Computed values

Calculations on BaPuN2 in No. 194 with DFT (r2SCAN) yield a nearest neighbours (Pu–N) of 2.40 Å and a nearest neighbours (Ba–N) of 2.87 Å.
With DFT (r2SCAN), we obtain for CaSn(SO4)3 in R3c a nearest neighbours (S–O) of 1.44 Å, a nearest neighbours (Sn–O) of 2.04 Å and a nearest neighbours (Ca–O) of 2.30 Å.
With DFT (r2SCAN), we obtain for CaAg3Al in No. 194 a nearest neighbours (Ag–Al) of 2.62 Å and a nearest neighbours (Ca–Ag) of 3.19 Å.
With r2SCAN+rVV10, we obtain for La6Ru2PdBr3 in No. 12 a nearest neighbours (La–Ru) of 2.62 Å, a nearest neighbours (La–Pd) of 2.91 Å and a nearest neighbours (La–Br) of 3.27 Å.
With DFT (r2SCAN), we obtain for Ti6Zn5Ga in No. 65 a nearest neighbours (Ti–Zn) of 2.68 Å and a nearest neighbours (Ti–Ga) of 2.71 Å.
With DFT (r2SCAN), we obtain for CaTiPd2 in No. 123 a nearest neighbours (Ti–Pd) of 2.68 Å and a nearest neighbours (Ca–Pd) of 3.15 Å.
With DFT (r2SCAN), we obtain for MgMn3Pd12 in P4/mmm a nearest neighbours (Mn–Pd) of 2.75 Å, a nearest neighbours (Pd–Pd) of 2.75 Å and a nearest neighbours (Mg–Pd) of 2.76 Å.
With DFT (r2SCAN), we obtain for Zr4Os2N in No. 227 a nearest neighbours (Zr–N) of 2.31 Å and a nearest neighbours (Zr–Os) of 2.70 Å.
Calculations on La3Pd3Cu2 in No. 63 with DFT (r2SCAN) yield a nearest neighbours (Pd–Cu) of 2.55 Å and a nearest neighbours (La–Pd) of 3.07 Å.
Calculations on Y6Ir2O in P21/c with DFT (r2SCAN) yield a nearest neighbours (Y–O) of 2.41 Å and a nearest neighbours (Y–Ir) of 2.73 Å.
Calculations on Rh5Ir4 in No. 139 with DFT (r2SCAN) yield a nearest neighbours (Ir–Ir) of 2.66 Å and a nearest neighbours (Rh–Rh) of 2.69 Å.
With DFT (r2SCAN), we obtain for Sc2ZrAs3 in No. 62 a nearest neighbours (Sc–As) of 2.72 Å and a nearest neighbours (Zr–As) of 2.72 Å.